Calculated properties

| crystal | symmetry | system | theory | result |
|---|---|---|---|---|
| Nb10Si6C | P-31m | neutral Nb interstitial, 34-atom cell, from the pure elements | r2SCAN | formation energy 5.2 eV |
| CdZn5Te6 | P-4m2 | Li substituting for Zn (site 3 of 3), 1 in 10 | r2SCAN | lattice constant a 4.346 Å; lattice constant c 18.86 Å; mean distance from the doped site to its 4 nearest neighbours 2.709 Å; change in volume per atom 0.123 % |
| In₄N₃As | Pmm2 | Ge_{In} (next to 2 N), 1/16 substitution | r2SCAN | density of states within about 0.4 eV of the Fermi level 0.077 states/eV per atom |
| Ir₅Ti₄Sc(110) slab | P4/mmm | 8.3 Å thick | optPBE-vdW | work function 4.4 eV |
| Ir₃Ru(110) slab | P4/mmm | 7.6 Å thick | PBEsol | density of states within about 0.2 eV of the Fermi level 1.438 states/eV per atom |
| InBP₂ | P3m1 | - | r2SCAN | density of states within about 0.2 eV of the Fermi level 0.099 states/eV per atom |
| RhRuMgSi(110) slab | F-43m | 10.5 Å thick | r2SCAN | surface energy 1.9 J/m2 |
| NiIr₂(001) slab | I4/mmm | 16.2 Å thick | r2SCAN | density of states within about 0.2 eV of the Fermi level 1.289 states/eV per atom |